Formula  Symmetry  Functional  Result
orthorhombic Ru2Ba2N3F3  Fmm2  PBE  DOS near EF (about ±0.2 eV) 0.183 states/eV per atom
TiNiCuAl  P4mm  WC  DOS near EF (about ±0.2 eV) 0.844 states/eV per atom; ⟨vF⟩ 3.530 10⁵ m/s; electron spin polarization in an energy window around EF 10.71 %; maximum site-projected spin moment 0.279 Bohr magnetons